Computed values

## RuO2 in P42/mnm, C trapped at a vacancy of Ru
r2SCAN+rVV10 on rescaled r2SCAN geometries results
remark: not checked against measurements; run without spin, though r2SCAN would give the crystal moments
log10 of the vacancies per host atom needed to trap half of the C (100 °C): -59.3
log10 of the vacancies per host atom needed to trap half of the C (400 °C): -33.0
log10 of the vacancies per host atom needed to trap half of the C (800 °C): -20.8

## amorphous GaZnO_x (Ga/Zn = 5/1), Ga atom (with a share of the trapped electrons; neighbours O at 1.84, 1.91 and 2.00 Å; nearest metal Ga at 2.52 Å; 1.21 Å from the defect) at an O vacancy (charge 0; the missing O was bonded to 2 Ga and 1 Zn; nearest metals Ga at 1.2 Å, Ga at 1.6 Å, Zn at 2.5 Å, Ga at 3.1 Å and Ga at 3.3 Å)
DFT-r2SCAN results
remark: not checked against measurements; a learned potential made the glass; with the core hole its sign may differ
initial-state Ga 1s binding-energy shift (relative to its element's mean in the defect-free film): 0.05 eV
initial-state Ga 1s binding-energy shift (relative to the same atom without the defect): 0.06 eV

## 2H-molybdenum(IV) selenide, Fe_Mo center, atoms exchanged with reservoirs of the pure elements
DFT-HSE06 results
remark: a hybrid suits this metal reservoir poorly; not checked against measurements
formation energy with Fermi level in mid gap: 3.06 eV
most stable charge with Fermi level in mid gap: 0.00 e
formation energy with Fermi level at valence band top (charge 0): 3.06 eV
formation energy with Fermi level at valence band top (charge -1): 3.84 eV
formation energy with Fermi level at valence band top (charge -2): 4.79 eV
formation energy with Fermi level at valence band top (charge -4): 7.28 eV

## GaAl3P4 (gallium aluminum phosphide) in P-43m, #215, vanadium incorporated on the Al sublattice, chemically ordered alloy
DD-RSH-CAM results
distance from the V atom to its nearest neighbour, P (charge 0): 2.41 Å
displacement of the V atom from the lattice site (charge 0): 0.01 Å
distance from the V atom to its nearest neighbour, P (charge -1): 2.45 Å
displacement of the V atom from the lattice site (charge -1): 0.12 Å

## monoclinic zirconium(IV) oxide, C_i center, M_tot = 1 μ_B at q = -3, M_tot = 0 μ_B at q = -4, metastable state at q = -3
HSE06 + one-dimensional multiphonon theory results
remark: one charge is never the lowest (negative U); the same atoms are lower as another defect; the repulsion is overstated; depends on where the coupling is taken; such values missed their lab check badly, and real capture can be far faster
direct multiphonon capture cross-section at 300 K (electron capture at charge -3): 2.2e-20 cm²
direct multiphonon capture cross-section at 150 K (electron capture at charge -3): 4.5e-22 cm²
direct multiphonon capture cross-section at 450 K (electron capture at charge -3): 1.7e-19 cm²
direct multiphonon capture coefficient at 300 K (electron capture at charge -3): 1.5e-13 cm³/s
activation energy of the capture cross-section near 300 K (electron capture at charge -3): 0.13 eV

## V_N–F complex near the Al2SiO5/GaN(0001) interface, in the GaN, 1.5 Å away from interface 1 with Al2SiO5, gallium face (0001)
TASK results
remark: one site in one model; shallow levels aren't counted; its depth differs with its charge
stable charge with the Fermi level at the VBM of GaN: 2 e
stable charge with the Fermi level at the CBM of GaN: 0.00 e

## the reaction Al(CH3CH(CH2)CH3)2I* → Al(CH3CH(CH2)CH3)2* + I* on Al-terminated D023-ZrAl3(110)
harmonic transition-state theory on r2SCAN+rVV10//rev-vdW-DF2 results
remark: the same calculation in rev-vdW-DF2 missed its lab check on barriers
log10 of the forward rate constant in s⁻¹ (200 °C): 6.9
log10 of the forward rate constant in s⁻¹ (300 °C): 8.1
log10 of the forward rate constant in s⁻¹ (400 °C): 8.9
log10 of the backward rate constant in s⁻¹ (300 °C, per site at unit coverages): 4.5
log10 of the reaction probability per collision from the gas (300 °C): 0.0

## interstitial H near the interface of SiO2 on Si(111), 3.4 Å into the amorphous SiO2 from interface 1, bonded to 1 O at charge +1, bonded to 1 Si at charge -1
DFT-r2SCAN results
remark: one site in one model; shallow levels aren't counted
stable charge across the gap of Si: 1 e